Crystal  Space group  Functional  Single-crystal elastic constant C46 [GPa]
Pd3Au2Sn2  #12  r2SCAN meta-GGA  7.5